## orthorhombic InAl2As3 (C222, No. 21), phosphorus substitutional on arsenic (next to 3 Al and 1 In), 1 out of 12
LDA results
substitution energy E_sub: -0.2 eV

## rhombohedral CdInAlO4 (R3m, No. 160)
SevenNet-l3i5 (machine-learned potential) results
cell volume per atom: 13 Å³ per atom

## (0001) trigonal yttrium oxyfluoride surface, slab thickness = 12.5 Å
LDA results
remark: doubtful: it includes the strain energy of another functional's geometry
surface energy γ: 1.3 J m⁻²

## trigonal Sn2S2TeSe (P3m1, No. 156), neutral selenium vacancy (site 2 of 2), 36-atom supercell
LDA results
density of states N(E) averaged over approximately EF ± 0.4 eV: 0.296 states/eV per atom